compound; symmetry; theory; result
VO(SO4)·5H2O; Pmn2_1, orthorhombic; r²SCAN+U+rVV10; "average atomic basin volume of vanadium from Bader analysis 7.5 Å^3; average atomic basin volume of hydrogen from Bader analysis 1.6 Å^3; average atomic basin volume of sulfur from Bader analysis 3.6 Å^3; average atomic basin volume of oxygen from Bader analysis 16.7 Å^3"
BaSrPt2; P-6m2, hexagonal; DFT (r2SCAN); "average atomic basin volume of barium from Bader analysis 27.8 Å^3; average atomic basin volume of strontium from Bader analysis 20.9 Å^3; average atomic basin volume of platinum from Bader analysis 33.8 Å^3"
C4H4N8O2; P21/c; r²SCAN+rVV10; "average atomic basin volume of carbon from Bader analysis 6.1 Å^3; average atomic basin volume of hydrogen from Bader analysis 3.8 Å^3; average atomic basin volume of oxygen from Bader analysis 17.7 Å^3; average atomic basin volume of nitrogen from Bader analysis 12.0 Å^3"
EuCd; Pm-3m; DFT (r2SCAN); "average atomic basin volume of europium from Bader analysis 23.8 Å^3; average atomic basin volume of cadmium from Bader analysis 35.9 Å^3"
Mg2Pd4Cu3; C2/m, monoclinic; DFT (r2SCAN); "average atomic basin volume of magnesium from Bader analysis 5.2 Å^3; average atomic basin volume of palladium from Bader analysis 19.1 Å^3; average atomic basin volume of copper from Bader analysis 13.4 Å^3"
Zr3Ti; Imm2, orthorhombic; DFT (r2SCAN); "average atomic basin volume of zirconium from Bader analysis 23.0 Å^3; average atomic basin volume of titanium from Bader analysis 18.9 Å^3"
AgNO2 (silver nitrite); C2, monoclinic; r²SCAN+rVV10; "average atomic basin volume of silver from Bader analysis 18.2 Å^3; average atomic basin volume of nitrogen from Bader analysis 8.4 Å^3; average atomic basin volume of oxygen from Bader analysis 12.1 Å^3"
MoRh4Pt4; P1, triclinic; DFT (r2SCAN); "average atomic basin volume of molybdenum from Bader analysis 12.1 Å^3; average atomic basin volume of rhodium from Bader analysis 13.8 Å^3; average atomic basin volume of platinum from Bader analysis 15.9 Å^3"
BaIr2Zn; R3m, rhombohedral; DFT (r2SCAN); "average atomic basin volume of barium from Bader analysis 28.7 Å^3; average atomic basin volume of iridium from Bader analysis 25.0 Å^3; average atomic basin volume of zinc from Bader analysis 15.7 Å^3"
C18H20N6O10; C2, monoclinic; r²SCAN+rVV10; "average atomic basin volume of carbon from Bader analysis 9.2 Å^3; average atomic basin volume of hydrogen from Bader analysis 4.2 Å^3; average atomic basin volume of oxygen from Bader analysis 16.4 Å^3; average atomic basin volume of nitrogen from Bader analysis 10.6 Å^3"
La3Pt3In8; C2/m, monoclinic; DFT (r2SCAN); "average atomic basin volume of lanthanum from Bader analysis 23.3 Å^3; average atomic basin volume of platinum from Bader analysis 27.1 Å^3; average atomic basin volume of indium from Bader analysis 22.7 Å^3"
C16H18O8Zn; C2, monoclinic; r²SCAN+rVV10; "average atomic basin volume of zinc from Bader analysis 10.0 Å^3; average atomic basin volume of hydrogen from Bader analysis 5.1 Å^3; average atomic basin volume of carbon from Bader analysis 9.5 Å^3; average atomic basin volume of oxygen from Bader analysis 15.2 Å^3"
Y2MnSi2; C2/m, monoclinic; DFT (r2SCAN); "average atomic basin volume of yttrium from Bader analysis 16.6 Å^3; average atomic basin volume of manganese from Bader analysis 16.6 Å^3; average atomic basin volume of silicon from Bader analysis 25.6 Å^3"
CuCdF5; P-1, triclinic; DFT (r2SCAN); "average atomic basin volume of copper from Bader analysis 7.0 Å^3; average atomic basin volume of cadmium from Bader analysis 14.0 Å^3; average atomic basin volume of fluorine from Bader analysis 14.2 Å^3"
(NH4)2B12H12; Fm-3; r²SCAN+rVV10; "average atomic basin volume of nitrogen from Bader analysis 16.0 Å^3; average atomic basin volume of hydrogen from Bader analysis 7.8 Å^3; average atomic basin volume of boron from Bader analysis 6.6 Å^3"
Co3Ru; I4/mmm, tetragonal; DFT (r2SCAN); "average atomic basin volume of cobalt from Bader analysis 10.8 Å^3; average atomic basin volume of ruthenium from Bader analysis 15.1 Å^3"
Y4Fe4In; C2/m, monoclinic; DFT (r2SCAN); "average atomic basin volume of yttrium from Bader analysis 18.0 Å^3; average atomic basin volume of iron from Bader analysis 23.7 Å^3; average atomic basin volume of indium from Bader analysis 28.2 Å^3"
RbCrP2Se5S2; C2, monoclinic; r²SCAN+rVV10; "average atomic basin volume of rubidium from Bader analysis 29.3 Å^3; average atomic basin volume of chromium from Bader analysis 10.6 Å^3; average atomic basin volume of phosphorus from Bader analysis 13.6 Å^3; average atomic basin volume of selenium from Bader analysis 32.0 Å^3; average atomic basin volume of sulfur from Bader analysis 30.3 Å^3"
Sr2Pd3AgAs4; P-4m2, tetragonal; DFT (r2SCAN); "average atomic basin volume of strontium from Bader analysis 18.5 Å^3; average atomic basin volume of palladium from Bader analysis 20.3 Å^3; average atomic basin volume of silver from Bader analysis 19.6 Å^3; average atomic basin volume of arsenic from Bader analysis 21.8 Å^3"
DyWO4Cl; C2/m; DFT (r2SCAN); "average atomic basin volume of dysprosium from Bader analysis 13.4 Å^3; average atomic basin volume of tungsten from Bader analysis 11.4 Å^3; average atomic basin volume of oxygen from Bader analysis 16.0 Å^3; average atomic basin volume of chlorine from Bader analysis 30.7 Å^3"
Sr2Ag6GaAl; C2/m; DFT (r2SCAN); "average atomic basin volume of strontium from Bader analysis 21.6 Å^3; average atomic basin volume of silver from Bader analysis 26.6 Å^3; average atomic basin volume of gallium from Bader analysis 20.9 Å^3; average atomic basin volume of aluminum from Bader analysis 14.0 Å^3"
Ca3Pt7Si4; C2/m, monoclinic; DFT (r2SCAN); "average atomic basin volume of calcium from Bader analysis 11.8 Å^3; average atomic basin volume of platinum from Bader analysis 22.1 Å^3; average atomic basin volume of silicon from Bader analysis 11.9 Å^3"
CaFeO3 (calcium ferrate(IV)); Imma, orthorhombic; r²SCAN+U; "average atomic basin volume of calcium from Bader analysis 11.3 Å^3; average atomic basin volume of iron from Bader analysis 6.6 Å^3; average atomic basin volume of oxygen from Bader analysis 11.9 Å^3"
BaY2F8 (BYF); C2/m, monoclinic; DFT (r2SCAN); "average atomic basin volume of barium from Bader analysis 22.7 Å^3; average atomic basin volume of yttrium from Bader analysis 11.7 Å^3; average atomic basin volume of fluorine from Bader analysis 13.5 Å^3"
IO2; P21/c; r²SCAN+rVV10; "average atomic basin volume of iodine from Bader analysis 19.3 Å^3; average atomic basin volume of oxygen from Bader analysis 14.1 Å^3"
Na2SrP2S6·8H2O; C2/c, monoclinic; r²SCAN+rVV10; "average atomic basin volume of sodium from Bader analysis 9.2 Å^3; average atomic basin volume of strontium from Bader analysis 16.6 Å^3; average atomic basin volume of hydrogen from Bader analysis 2.2 Å^3; average atomic basin volume of phosphorus from Bader analysis 11.1 Å^3; average atomic basin volume of oxygen from Bader analysis 18.5 Å^3; average atomic basin volume of sulfur from Bader analysis 31.8 Å^3"
ScCu4Zn8; I4/mmm, tetragonal; DFT (r2SCAN); "average atomic basin volume of scandium from Bader analysis 12.0 Å^3; average atomic basin volume of copper from Bader analysis 13.3 Å^3; average atomic basin volume of zinc from Bader analysis 14.3 Å^3"
Sr6TiRu2O12; C2/m, monoclinic; DFT (r2SCAN); "average atomic basin volume of strontium from Bader analysis 16.3 Å^3; average atomic basin volume of titanium from Bader analysis 6.7 Å^3; average atomic basin volume of ruthenium from Bader analysis 10.1 Å^3; average atomic basin volume of oxygen from Bader analysis 13.5 Å^3"
MoNiB2; P2_1/m, monoclinic; DFT (r2SCAN); "average atomic basin volume of molybdenum from Bader analysis 12.3 Å^3; average atomic basin volume of nickel from Bader analysis 9.7 Å^3; average atomic basin volume of boron from Bader analysis 7.3 Å^3"
Ca2Pt3GeSi4; P-4m2; DFT (r2SCAN); "average atomic basin volume of calcium from Bader analysis 13.0 Å^3; average atomic basin volume of platinum from Bader analysis 25.9 Å^3; average atomic basin volume of germanium from Bader analysis 18.7 Å^3; average atomic basin volume of silicon from Bader analysis 13.6 Å^3"
EuMgGe; Pnma, orthorhombic; DFT (r2SCAN); "average atomic basin volume of europium from Bader analysis 22.4 Å^3; average atomic basin volume of magnesium from Bader analysis 8.1 Å^3; average atomic basin volume of germanium from Bader analysis 42.4 Å^3"
Sr2ZrSnO6; Fm-3m; DFT (r2SCAN); "average atomic basin volume of strontium from Bader analysis 17.2 Å^3; average atomic basin volume of zirconium from Bader analysis 9.6 Å^3; average atomic basin volume of tin from Bader analysis 9.2 Å^3; average atomic basin volume of oxygen from Bader analysis 14.2 Å^3"